Computed values

compound & symmetry & functional & remark & result \\
\hline
BeZn3Se3S & R3m, #160 & PET-MAD-S 1.6 (machine-learned potential) & - & shear modulus (Hill average) 36.76 GPa; Young's modulus (Hill average) 93.32 GPa; highest zone-centre vibration of the computed cell 484.2 cm⁻¹; energy of mixing from BeZn3Se4 and BeZn3S4 in the P-43m structure 8.521 meV/atom; Poisson's ratio (Hill average) 0.269; longitudinal speed of sound in a polycrystal 4.918 km/s \\
BaAgPdZn2 & F222, #22 & SevenNet-0 (machine-learned potential) & doubtful & shear modulus (Hill average) 6.13 GPa; Young's modulus (Hill average) 17.60 GPa; Poisson's ratio (Hill average) 0.435; longitudinal speed of sound in a polycrystal 2.779 km/s; transverse speed of sound in a polycrystal 0.942 km/s; elastic Debye temperature 111.8 K \\
HgZn2Te3 & Cc, #9 & MACE-MPA-0 (machine-learned potential) & - & shear modulus (Hill average) 17.45 GPa; Young's modulus (Hill average) 45.79 GPa; Poisson's ratio (Hill average) 0.312; longitudinal speed of sound in a polycrystal 3.218 km/s; transverse speed of sound in a polycrystal 1.682 km/s; elastic Debye temperature 176.4 K \\
K2CdCl4 & C2/m, #12 & DFT (PBEsol) & - & shear modulus (Hill average) 9.14 GPa; Young's modulus (Hill average) 23.24 GPa; Poisson's ratio (Hill average) 0.271; longitudinal speed of sound in a polycrystal 3.145 km/s; transverse speed of sound in a polycrystal 1.762 km/s \\